GaN, Al_Ga-N_i complex, charge -1, C1 symmetry, local vibrational mode: the 6th highest of 8, in a phonon gap
functional: r²SCAN
remark: its lab check passed, but had no case like this
isotope shift of the harmonic wavenumber (¹⁵N in place of ¹⁴N at the defect's N): -3.6 cm-1
isotope shift of the harmonic wavenumber (¹⁵N in place of ¹⁴N at an N 1.49 Å from the defect's N): -3.4 cm-1

wurtzite AlN (space group P63mc), C on N's site next to interstitial H, charge 0, Cs symmetry, local vibrational mode: the only one, mainly a stretch of C-H
functional: r²SCAN
isotope shift of the harmonic wavenumber (D in place of the defect's H): -811.5 cm-1
harmonic H/D wavenumber ratio (D in place of the defect's H): 1.360
isotope shift of the harmonic wavenumber (¹³C in place of ¹²C at the defect's C): -9.1 cm-1

Si, H_i-O_i complex, charge -1, Cs symmetry, local vibrational mode: the 3rd highest of 5, a bend or wag of H across its bond to Si
functional: r²SCAN
remark: less sure, as it changed much in a smaller cell
isotope shift of the harmonic wavenumber (D in place of the defect's H): -230.2 cm-1
harmonic H/D wavenumber ratio (D in place of the defect's H): 1.388

theta-Al2O3 (space group C2/m), vacancy of O next to interstitial H, charge -1, at a 3-fold site of O, Cs symmetry, local vibrational mode: the highest of 3, an asymmetric Al-H-Al stretch
functional: r²SCAN
isotope shift of the harmonic wavenumber (D in place of the defect's H): -612.8 cm-1
harmonic H/D wavenumber ratio (D in place of the defect's H): 1.399

low quartz (O2Si), B_Si-C_O complex, charge 0, C1 symmetry, local vibrational mode: the highest of 3, mainly a stretch of O-B
functional: r²SCAN
remark: its lab check passed, but had no case like this
isotope shift of the harmonic wavenumber (¹⁰B in place of ¹¹B at the defect's B): 36.0 cm-1
isotope shift of the harmonic wavenumber (¹³C in place of ¹²C at the defect's C): -1.3 cm-1
isotope shift of the harmonic wavenumber (¹⁸O in place of ¹⁶O at an O 1.35 Å from the defect's B): -22.7 cm-1

cubic In2O3, O_i center, charge +2, C1 symmetry, local vibrational mode: the highest of 2
functional: r²SCAN
remark: its lab check passed, but had no case like this
isotope shift of the harmonic wavenumber (¹⁸O in place of ¹⁶O at the defect's O): -29.9 cm-1
isotope shift of the harmonic wavenumber (¹⁸O in place of ¹⁶O at an O 1.44 Å from the defect's O): -13.4 cm-1

4H-SiC (space group P63mc), Cl on C's site next to interstitial O, 4H polytype, charge -1, Cs symmetry, local vibrational mode: the only one found about its light atoms
functional: r²SCAN
remark: further local modes may be missing
isotope shift of the harmonic wavenumber (¹⁸O in place of ¹⁶O at the defect's O): -21.7 cm-1

monoclinic HfO2 (space group P21/c), vacancy of Hf next to interstitial H, charge -3, C1 symmetry, local vibrational mode: the 2nd highest of 2, a bend or wag of H across its bond to O
functional: r²SCAN
isotope shift of the harmonic wavenumber (¹⁸O in place of ¹⁶O at an O 0.99 Å from the defect's H): -3.4 cm-1

β-N4Si3 (space group P63/m, hexagonal), Mg_Si center, charge 0, Cs symmetry, local vibrational mode: the 3rd highest of 6, mostly of atoms other than the defect's Mg, in a phonon gap
functional: r²SCAN
remark: its lab check passed, but had no case like this; a nearby empty level may soften the modes too much
isotope shift of the harmonic wavenumber (²⁶Mg in place of ²⁴Mg at the defect's Mg): -1.6 cm-1
isotope shift of the harmonic wavenumber (¹⁵N in place of ¹⁴N at an N 1.92 Å from the defect's Mg): -16.3 cm-1

2H-MoS2 (space group P63/mmc, hexagonal), C_S-H_i complex, 2H polytype, at the measured lattice, charge -1, C3v symmetry, local vibrational mode: the 4th highest of 5, 2-fold degenerate
functional: r²SCAN
isotope shift of the harmonic wavenumber (D in place of the defect's H): -45.1 cm-1
harmonic H/D wavenumber ratio (D in place of the defect's H): 1.090
isotope shift of the harmonic wavenumber (¹³C in place of ¹²C at the defect's C): -17.4 cm-1

monoclinic O2Zr (space group P21/c, monoclinic), Cl_O-H_i complex, charge +2, at a 3-fold site of O, C1 symmetry, local vibrational mode: the 2nd highest of 2, a bend or wag of H across its bond to O
functional: r²SCAN
isotope shift of the harmonic wavenumber (¹⁸O in place of ¹⁶O at an O 0.97 Å from the defect's H): -3.2 cm-1

β-Ga2O3 (space group C2/m), C on O's site next to Ge on Ga's site, charge -1, at a 4-fold site of O and a 4-fold site of Ga, Cs symmetry, local vibrational mode: the only one, mainly a stretch of Ge-C
functional: r²SCAN
remark: its lab check passed, but had no case like this
isotope shift of the harmonic wavenumber (¹³C in place of ¹²C at the defect's C): -33.1 cm-1

HfO4Zr (space group Pc, monoclinic), V_Hf-H_i complex, polar orthorhombic phase, Hf and Zr in alternate (001) planes, charge -3, C1 symmetry, local vibrational mode: the highest of 2, mainly a stretch of O-H
functional: r²SCAN
isotope shift of the harmonic wavenumber (D in place of the defect's H): -1009.3 cm-1
harmonic H/D wavenumber ratio (D in place of the defect's H): 1.374
isotope shift of the harmonic wavenumber (¹⁸O in place of ¹⁶O at an O 0.97 Å from the defect's H): -12.1 cm-1

OZn, Cu_Zn-H_i complex, charge +1, Cs symmetry, local vibrational mode: the 2nd highest of 4, a bend or wag of H across its bond to O
functional: r²SCAN
isotope shift of the harmonic wavenumber (¹⁸O in place of ¹⁶O at an O 0.97 Å from the defect's H): -3.0 cm-1

diamond-cubic Ge (space group Fd-3m), Si on Ge's site next to interstitial H, at the measured lattice, charge +1, C3v symmetry, local vibrational mode: the 2nd highest of 4, 2-fold degenerate
functional: r²SCAN
isotope shift of the harmonic wavenumber (D in place of the defect's H): -2.5 cm-1
harmonic H/D wavenumber ratio (D in place of the defect's H): 1.006
isotope shift of the harmonic wavenumber (³⁰Si in place of ²⁸Si at the defect's Si): -10.0 cm-1

GaInO4Zn (space group P2/m, monoclinic), Si_Ga-V_O complex, Ga and Zn ordered in rows, charge +1, C1 but nearly Cs symmetry, local vibrational mode: the 2nd highest of 4, mainly a stretch of O-Si
functional: r²SCAN
remark: its lab check passed, but had no case like this
isotope shift of the harmonic wavenumber (³⁰Si in place of ²⁸Si at the defect's Si): -9.4 cm-1
isotope shift of the harmonic wavenumber (¹⁸O in place of ¹⁶O at an O 1.64 Å from the defect's Si): -26.3 cm-1

2H-Se2W, H_i center, 2H polytype, at the measured lattice, charge +1, D3h symmetry, local vibrational mode: the 2nd highest of 2
functional: r²SCAN
isotope shift of the harmonic wavenumber (D in place of the defect's H): -229.1 cm-1
harmonic H/D wavenumber ratio (D in place of the defect's H): 1.408